Simulation summary

Calculations on Ba<sub>2</sub>ZrPbO<sub>6</sub> [P4/mmm] with vdW-DF-C09 yield an electron band mass of 0.27 mₑ.

Calculations on Ga<sub>4</sub>Al<sub>3</sub>N<sub>4</sub>Sb<sub>3</sub> [Cm] with LDA yield an average DOS within approximately ±0.4 eV of the Fermi level of 0.176 states/eV per atom.

With GGA-PBEsol, we obtain for Ta<sub>7</sub>CrN<sub>8</sub> [P-3m1] a calculated density of 14.41 g cm⁻³, a mean NN distance of 2.179 angstrom, a cell length a of 5.746 angstrom, a c-axis length of 5.764 angstrom and an average Ta-site bond length (6 nearest neighbors) of 2.203 angstrom.

Calculations on ScCuOTe [Pmm2] with GGA-PBE (remark: without LO-TO splitting) yield a highest Γ-point phonon frequency of 399 cm⁻¹.